First-principles data

glassy InGaZnO4, O atom (bonded to 1 In, 1 Ga and 1 Zn; to 2 In and 1 Ga without the defect; 3.29 Å from the defect) at an O vacancy (charge +2; the missing O was bonded to 3 In and 1 Zn; nearest metals Zn at 1.7 Å, In at 2.2 Å, In at 2.3 Å, Ga at 3.1 Å and Ga at 3.3 Å) / r2SCAN (remark: such values missed their lab check; a learned potential made the glass; includes a lasting rearrangement of the glass) / ¹⁷O quadrupole coupling C_Q (eQV_zz/h) 4.82 MHz / quadrupolar asymmetry parameter η_Q 0.61